Ni8Cu3In4Sn4 (Amm2), slab: large; r2SCAN (remark: +0.49 eV on another face); adsorption energy of CH3 by r2SCAN: 0.73 eV